Calculated properties

Q: What does ωB97M-V//ωB97X-D3(BJ) give for the gas-phase dissociative ionization e⁻ + Ru(allyl)(CO)3 → Ru(CO)3 + allyl⁺ + 2 e⁻ (remark: not checked against measurements)?
A: The thermochemical threshold energy at 0 K is 10.70 eV.